compound & symmetry & theory & result \\
\hline
Gd$_{2}$Co$_{2}$Al & Immm, #71 & r2SCAN & 400–700 nm absorption cross section per volume of a sphere in water in the small-particle limit 17 μm²/μm³; 700–1350 nm absorption cross section per volume of a sphere in water in the small-particle limit 5.3 μm²/μm³ \\
CaLaAgSe$_{3}$ & P2$_{1}$/m, #11 & r²SCAN+rVV10 & La-site V$_{zz}$ -2.21 ×10²¹ V/m²; quadrupole asymmetry parameter for lanthanum 0.11; absolute value of eQV_zz/h at the lanthanum nucleus 11.0 MHz; La NQR frequency ν$_{NQR}$ (highest line) 2.35 MHz \\
HfTiCAs & P-6m2 & r2SCAN & CIE 1976 lightness 71; CIELAB a* (+ red, − green) -1; CIE 1976 b* coordinate 0.00; CIELAB chroma 1 \\
Cd$_{2}$VCl$_{6}$ & R$\bar{3}$, #148 & r²SCAN+U+rVV10 & valence-band hole effective mass within the ab plane 13 mₑ; c-axis hole effective mass 9.0 mₑ \\
TlPO$_{3}$ & P$\bar{4}$2$_{1}$c, #114 & r2SCAN & energy above the ground-state hull 0.0 meV per atom; cohesive energy 4.78 eV atom⁻¹; crystal density 5.83 g/cm³; spin-orbit-corrected formation energy per atom -1.948 eV atom⁻¹ \\
ScTaRu$_{2}$ & Fm$\bar{3}$m, #225 & r2SCAN & 400–700 nm absorption cross section per volume of a sphere in water in the small-particle limit 8.9 μm²/μm³; 700–1350 nm absorption cross section per volume of a sphere in water in the small-particle limit 3.9 μm²/μm³ \\
NaUO$_{2}$(AsO$_{4}$) & P$\bar{1}$, #2 & r2SCAN & energy above the ground-state hull 0.0 meV per atom; cohesive energy 5.35 eV atom⁻¹; crystal density 4.99 g/cm³; spin-orbit-corrected formation energy per atom -2.420 eV atom⁻¹ \\
Ti$_{4}$NbNi$_{5}$Sn$_{5}$ & R3m, #160 & r2SCAN & average QTAIM atomic volume of Ti 11.3 Å³; average QTAIM atomic volume of Nb 15.8 Å³; average QTAIM atomic volume of Ni 16.7 Å³; average QTAIM atomic volume of Sn 22.9 Å³ \\